Computed values

the tetragonal Al$_2$Cu$_2$Co (1 1 0) surface in I4mm (6.3 Å slab) was studied in HSE06 (remark: doubtful), where its spin polarization around the Fermi energy equals 9.05 %.